Computed values

Crystal & Space group & Theory & Result \\
\hline
Ti5Sb2S3 & R-3m, rhombohedral & DFT (PBE) & shear modulus 60 GPa; Young's modulus 154 GPa \\
intermetallic HfPt8 & I4/mmm, tetragonal & r2SCAN meta-GGA & density 20.51 g/cm³; energy above competing phases -34 meV/atom; cohesive energy 6.32 eV/atom; states at Fermi level 0.93 per eV per atom \\
CsLuCl4 (cesium lutetium chloride) & I41/a, tetragonal & DFT (PBE) & volume 39.0 Å³ per atom \\
Sr2FeRuO6 (strontium iron ruthenium oxide) & C2/m, monoclinic & r2SCAN meta-GGA & largest atomic moment 3.77 μB; magnetisation 0.00 T; lead of parallel spins over the best other order -58 meV per magnetic atom \\